Computed values

| Formula | Case | Functional | Remark | ΔBE(O 1s) vs. O bonded to O in O$_3$(g) [eV] | Core-hole relaxation part of ΔE$_B$(O 1s) w.r.t. O bound to a neighbouring O in gas-phase O$_3$ [eV] |
|---|---|---|---|---|---|
| HfO$_2$(001) (monoclinic, aminated, 3.8 bridging NH$_2$ + 3.8 bridging OH per nm²) | O atom (bonded to N of the surface) of reacted O3 (split into HO2 (with H from the slab, on Hf) and H2NO (with NH2 from the slab, with no bond to the surface)), θ = 0.95 nm⁻² | r2SCAN ΔSCF on r2SCAN+rVV10 geometries | not checked against measurements; the surface is metastable, as it has a lower form; other products may be lower; less sure, as electrons probably drifted into a level that the hole pulls down | -4.49 | -2.28 |